Simulation summary

LDA run on Cu3SnO4 (I4mm) finished: theoretical energy band gap = 0.00 eV
r2SCAN+D3(BJ) run on LiSc₂RuO₆ (P2₁/c), Zr substitutional on Sc, 1 out of 8 (remark: not the ground state) finished: net spin magnetisation per cell = 11 μB, maximum spin magnetic moment on a single atom = 1.726 μB
GGA-PBEsol run on Ca₈AuBi₅ (I4̄), neutral interstitial Bi, 28-atom supercell, elemental reference states finished: ΔE_f = -0.39 eV
GGA-PBEsol run on In₄Ga₄P₇As (Cm) finished: heat of formation = -0.27 eV per atom
r²SCAN run on Ba2Sc2Au2TeSe5 (Pm) finished: heat of formation = -1.54 eV per atom
GGA-PBEsol run on WPtNi₂ (I4̄m2) finished: θ_D from the mean sound velocity = 378.4 K
PET-OMat-S (machine-learned potential) run on Fe₅PtPd₃Ni (P4mm) finished: heat of formation = -0.08 eV per atom
PBEsol+D3(BJ) run on K₂GeF₆ (Fm3̄m) (remark: doubtful: it includes the strain energy of another functional's geometry) finished: heat of formation = -2.81 eV per atom; vs measured: K2GeF6 (P-3m1): formation enthalpy = -2603 kJ/mol, or -2.998 eV/atom (298 K)
PET-OMat-S+D3(BJ) (machine-learned potential) run on Zr₆Si₂O₁₅F (P1), close dopant pair finished: defect pairing energy (negative when pairing is favourable) = 2.198 eV
HSE run on AlB2-type YSi₂ finished: DOS near E_F (about ±0.4 eV) = 0.440 states/eV per atom
SevenNet-l3i5 (machine-learned potential) run on Ga₂Sn₄BiAs (I4̄) finished: G_Hill = 6.50 GPa, Young's modulus (Voigt–Reuss–Hill average) = 18.22 GPa, highest Gamma-point phonon wavenumber of the calculated cell = 211.1 cm-1, mixing energy relative to GaSn₂Bi and GaSn₂As in the I4̄2d structure = 6.026 meV/atom, ν_VRH = 0.402, longitudinal wave velocity of the polycrystalline aggregate = 2.624 km/s
SOGGA run on ScPd₄Ga₂Al (R3̄m), (101̄0) slab, film 6.3 angstroms in thickness finished: DOS near E_F (about ±0.2 eV) = 0.544 states/eV per atom
HSE run on ZrMo2O8 (C2/m) finished: theoretical energy band gap = 4.12 eV
HISS run on Pu₂Ni₂Sn (P4/mbm), (100) slab, film 3.5 angstroms in thickness (remark: not the ground state) finished: net magnetic moment μ = 2.10 μB per atom
r2SCAN+D3(BJ) run on VPt₄SSe₉ (P3m1), Sb substitutional on Se (site 8 of 9), 1 out of 27 (remark: doubtful: the cells may differ in a second way, such as a distortion that only some of them made, so their differences needn't come from the stated change) finished: substitution energy = 0.49 eV
r²SCAN run on Cs3BP2 (C2/c), (110) surface, 13.2 Å film finished: E_vac − E_CBM = 0.83 eV
GGA-PBEsol run on In₂PSb, slab cut parallel to the (110) plane, thickness ~9 Å, N replacing the outermost P atoms finished: ionization potential = 4.73 eV
PET-OMAD-S (machine-learned potential) run on Y₂AuIn₈ (P4/mmm), neutral C interstitial, 33-atom supercell, elemental reference states finished: ΔE_f = 2.09 eV
r²SCAN run on BaVSn₂F₈ (P1̄) finished: maximum spin magnetic moment on a single atom = 2.406 μB
SevenNet-0 (machine-learned potential) run on HfZrSnN (P6̄m2), neutral Zr-on-Hf antisite defect, 32-atom supercell, elemental reference states finished: ΔE_f = -0.03 eV
HISS run on rock salt CdO, Ni substitutional on Cd, 1 out of 16 finished: DOS near E_F (about ±0.4 eV) = 0.000 states/eV per atom, net spin magnetisation per cell = 2 μB, maximum spin magnetic moment on a single atom = 1.788 μB
PET-OMat-S (machine-learned potential) run on VCo2Ga3 (P4/mmm), (110) surface, 3.9 Å film finished: surface formation energy = 1.44 J/m2
GGA-PBEsol run on MnCoFe₆Pd₂Ni₂ (Pm) (remark: doubtful) finished: heat of formation = 0.04 eV per atom
GGA-PBEsol run on FeCo₅Ga₆ (C2/m), Si substitutional on Ga (next to 6 Co and 2 Fe), 1 out of 12 finished: substitution energy = -0.63 eV
PET-MAD-S 1.6 (machine-learned potential) run on CsPtF₆ (R3̄m), (112̄0) slab, film 4.0 angstroms in thickness finished: surface formation energy = 0.13 J/m2
GGA-PBEsol run on Sr₃Au₉Ag₂ (C2/m), neutral B interstitial, 28-atom supercell finished: DOS near E_F (about ±0.4 eV) = 0.330 states/eV per atom
HSE run on CdZnSSe (Pmn21), (100) surface, 14.2 Å film finished: E_vac − E_CBM = 3.85 eV
optB88-vdW run on Cd₂SnSiAs₄ (I4̄2m), Ga substitutional on Cd, 1 out of 8 finished: DOS near E_F (about ±0.4 eV) = 0.147 states/eV per atom
SevenNet-l3i5 (machine-learned potential) run on Ga₃AlPSb₃ (Amm2), Si substitutional on Sb (next to 4 Ga), 1 out of 12 finished: substitution energy = 0.35 eV
vdW-DF run on ZrV₄W (F4̄3m) finished: DOS near E_F (about ±0.4 eV) = 1.293 states/eV per atom
BEEF-vdW run on HfRhCuZn (F4̄3m), Ti substitutional on Hf, 1 out of 8 finished: DOS near E_F (about ±0.4 eV) = 0.660 states/eV per atom
HSE run on GeSi₄C₅ (C2), neutral Li interstitial, 40-atom supercell, elemental reference states (remark: doubtful: it includes the strain energy of another functional's geometry) finished: ΔE_f = 2.38 eV